Calculated properties

crystal	symmetry	method	remark	E_form [eV atom⁻¹]
tetragonal Hf2SnSiO8	I-4m2, No. 119	GGA-PBE	doubtful: it includes the strain energy of another functional's geometry	-2.7